{"compound": "HfCoSi", "space_group": "P4/nmm", "system": "(100) surface, 7.4 Å film", "method": "r2SCAN+rVV10", "workfunction [eV]": 4.2}
{"compound": "N2NbY", "space_group": "Pnma, #62", "system": "(100) surface, 14.0 Å thick film", "method": "r2SCAN+SOC", "workfunction [eV]": 3.8}
{"compound": "Ni2AgCu5", "space_group": "Pmm2", "system": "(110) surface, 4.2 Å film", "method": "HSE", "workfunction [eV]": 4.8}
{"compound": "TaWGe2Si2", "space_group": "P4/mmm", "system": "(110) surface, 6.9 Å film", "method": "GGA-PBEsol", "workfunction [eV]": 4.4}
{"compound": "MoNTi", "space_group": "P4/nmm, #129", "system": "(100) surface, 7.6 Å thick film", "method": "GGA-PBEsol", "workfunction [eV]": 3.6}
{"compound": "F6K2NaZn", "space_group": "Fm-3m, #225", "system": "(110) surface, 11.7 Å thick film", "method": "BEEF-vdW", "workfunction [eV]": 7.9}
{"compound": "Hf4MoPd", "space_group": "P4/mmm, #123", "system": "(110) surface, 9.4 Å thick film", "method": "r²SCAN", "workfunction [eV]": 4.3}
{"compound": "MoSe3TaTe", "system": "gallium replacing molybdenum (next to 3 Se and 3 Te) in a sheet, 1 out of 6", "method": "GGA-PBEsol", "workfunction [eV]": 5.1}
{"compound": "ordered InP0.25As0.5Sb0.25", "space_group": "I-42m, #121", "system": "(100) surface, 6.1 Å thick film", "method": "GGA-PBEsol", "workfunction [eV]": 5.0}
{"compound": "InRuSc", "space_group": "I4mm, #107", "system": "(110) surface, 9.5 Å thick film", "method": "HISS", "remark": "doubtful", "workfunction [eV]": 4.2}
{"compound": "Ag8Au2Zn", "space_group": "C2/m, #12", "system": "(001) surface, 12.3 Å thick film", "method": "GAM", "workfunction [eV]": 4.1}
{"compound": "Hf2N4NbV", "space_group": "Cm, #8", "system": "(010) surface, 7.8 Å thick film", "method": "HSE", "workfunction [eV]": 3.5}
{"compound": "AlBa2PPt6", "space_group": "R-3m, #166", "system": "(11-20) surface, 13.1 Å thick film", "method": "r2SCAN+SOC", "workfunction [eV]": 4.3}
{"compound": "CoGa3Ge2La3", "space_group": "P-62m, #189", "system": "(10-10) surface, 6.2 Å thick film", "method": "r²SCAN", "workfunction [eV]": 2.9}
{"compound": "NbMo2Se6", "system": "neutral Nb-on-Mo antisite (site 2 of 2) in a sheet, 27-atom cell", "method": "HSE", "workfunction [eV]": 5.7}
{"compound": "Ru2Si", "space_group": "C2/m", "system": "(100) surface, 14.6 Å film", "method": "GGA-PBEsol", "workfunction [eV]": 4.2}
{"compound": "MgIr4", "system": "(110) film, about 13 Å thick ({210} on the underlying cubic axes), with Cu for the outermost Ir", "method": "optB88-vdW", "workfunction [eV]": 4.8}
{"compound": "Ag2BrCl3", "space_group": "Pm", "system": "sheet, 2 layers", "method": "r2SCAN+D4", "remark": "doubtful", "workfunction [eV]": 7.0}
{"compound": "N2Y3", "space_group": "R-3m, #166", "system": "(11-20) surface, 6.9 Å thick film", "method": "GGA-PBEsol", "workfunction [eV]": 2.9}
{"compound": "Fe2Ge", "space_group": "P-62m", "system": "(10-10) surface, 17.1 Å film", "method": "r²SCAN", "workfunction [eV]": 4.6}
{"compound": "Cr2O6Re", "space_group": "P42/mnm, #136", "system": "(100) surface, 9.0 Å thick film", "method": "r²SCAN", "workfunction [eV]": 5.8}
{"compound": "CoMgSc2", "space_group": "P4/mmm, #123", "system": "(110) surface, 4.4 Å thick film", "method": "r²SCAN", "remark": "doubtful", "workfunction [eV]": 3.4}
{"compound": "La6S2SeTe3", "space_group": "C2/m, #12", "system": "(010) surface, 19.3 Å thick film", "method": "HSE", "workfunction [eV]": 2.4}
{"compound": "V5Al3", "space_group": "I4/mmm", "system": "(100) surface, 3.7 Å film", "method": "r2SCAN+D3(BJ)-ATM", "workfunction [eV]": 4.4}
{"compound": "Bi2Pd5Sr", "system": "film with its surfaces parallel to the (001) planes, film thickness ~12 Å, plane indexed on the ordered lattice, Sb replacing the outermost Bi atoms", "method": "HSE", "workfunction [eV]": 4.8}
{"compound": "Co2Ge3RhSc3", "space_group": "Amm2, #38", "system": "(010) surface, 16.6 Å thick film", "method": "HSE", "workfunction [eV]": 3.4}
{"compound": "AlCa6Zn", "space_group": "I4/mmm, #139", "system": "(100) surface, 10.5 Å thick film", "method": "r²SCAN", "workfunction [eV]": 2.9}
{"compound": "CN3Ti3V", "space_group": "R3m, #160", "system": "(11-20) surface, 4.4 Å thick film", "method": "HSEsol", "workfunction [eV]": 3.5}
{"compound": "LaIrGe", "space_group": "P63/mmc", "system": "(11-20) surface, 4.3 Å film", "method": "GGA-PBEsol", "remark": "doubtful", "workfunction [eV]": 3.3}
{"compound": "LaMgSi2", "space_group": "I41/amd, #141", "system": "(110) surface, 7.6 Å thick film", "method": "r²SCAN", "workfunction [eV]": 3.6}
{"compound": "YScO2", "space_group": "R-3m", "system": "(10-10) surface, 10.2 Å film", "method": "HSE12s", "workfunction [eV]": 2.7}
{"compound": "Ag7Ga2Zn2", "space_group": "Imm2, #44", "system": "(010) surface, 11.7 Å thick film", "method": "BLYP", "workfunction [eV]": 3.8}